Calculated properties

diamond cubic Si (Fd-3m, #227), Ir substitutional (Ir_Si), ground-state configuration in each charge state by HSE (remark: it may have changed its form) -> Fermi level above EV at which the stable charge state changes between +1 and 0, for the lowest-energy defect orientation at +1% strain under uniaxial stress along [110] 0.511 eV